ScAl7N8 (space group Cm), interstitial Pd, an ordered alloy, with the pure elements as reservoirs
functional: DFT-HSE06
remark: a lower state may be missing; a hybrid suits this metal reservoir poorly; not checked against measurements
formation energy (charge +4, Fermi level at VBM): 0.87 eV
formation energy (charge +3, Fermi level at VBM): 1.25 eV
formation energy (charge +2, Fermi level at VBM): 1.72 eV
formation energy (charge +1, Fermi level at VBM): 2.86 eV

α-diarsenic triselenide, point defect Re_As, on the 4e site with 3 Se neighbours at a mean 2.43 Å, with chemical potentials relative to the elements of 0 eV for Re and 0 eV for As
functional: r2SCAN+rVV10 with HSE06 band edges
remark: a lower state may be missing; not checked against measurements
formation energy (charge +3, Fermi level at VBM): 1.17 eV
formation energy (charge +2, Fermi level at VBM): 1.17 eV
formation energy (charge +1, Fermi level at VBM): 1.46 eV
formation energy (charge 0, Fermi level at VBM): 2.14 eV
formation energy (charge -1, Fermi level at VBM): 3.40 eV
formation energy (charge -2, Fermi level at VBM): 5.31 eV

zircon-type hafnium(IV) silicate, point defect Ba_Si, in the growth that favours it most, with chemical potentials relative to the elements of -5.95 eV for Ba and -7.1 eV for Si
functional: r2SCAN with HSE06 band edges
remark: not converged with the cell's size; not checked against measurements
formation energy (charge +3, Fermi level at VBM): 5.44 eV
formation energy (charge +2, Fermi level at VBM): 6.34 eV
formation energy (charge +1, Fermi level at VBM): 7.27 eV
formation energy (charge 0, Fermi level at VBM): 8.85 eV
formation energy (charge -2, Fermi level at VBM): 14.80 eV
ΔHf (EF = E_VBM + Eg/2): 7.55 eV

cubic Sc2O3 (space group Ia-3), interstitial Mo, with the pure elements as reservoirs
functional: DFT-HSE06
remark: a lower state may be missing; an unsure finite-size correction; a hybrid suits this metal reservoir poorly; not checked against measurements
formation energy (charge +6, Fermi level at VBM): -8.81 eV

Zn3MgSe4 (space group #215), point defect B_Mg, an ordered alloy, in the growth that favours it most, with chemical potentials relative to the elements of -0.17 eV for B and -2.64 eV for Mg
functional: r2SCAN with HSE06 band edges + a hydrogenic model with r2SCAN's band mass
remark: not checked against measurements
formation energy (charge 0, Fermi level at VBM): 2.45 eV

B-Ta2O5 (space group C2/c), Pt on Ta's site, with the pure elements as reservoirs
functional: DFT-HSE06
remark: an unsure finite-size correction; a hybrid suits this metal reservoir poorly; not checked against measurements
formation energy (charge -5, Fermi level at VBM): 28.17 eV

rhombohedral barium metatitanate, point defect Ni_Ba, in the growth that favours it most, with chemical potentials relative to the elements of -1.31 eV for Ni and -5.79 eV for Ba
functional: r2SCAN with HSE06 band edges
remark: not checked against measurements
formation energy (charge +2, Fermi level at VBM): -0.61 eV
formation energy (charge +1, Fermi level at VBM): 0.29 eV
formation energy (charge 0, Fermi level at VBM): 2.03 eV
formation energy (charge -1, Fermi level at VBM): 5.09 eV
formation energy (charge -2, Fermi level at VBM): 9.35 eV
ΔHf (EF = E_VBM + Eg/2): 2.03 eV

cubic lanthanum sesquioxide, point defect Au_i, in the growth that favours it most, with chemical potentials relative to the elements of 0 eV for Au
functional: r2SCAN with HSE06 band edges
remark: a lower state may be missing; the guest may have taken a host atom's site; not checked against measurements
formation energy (charge -1, Fermi level at VBM): 6.38 eV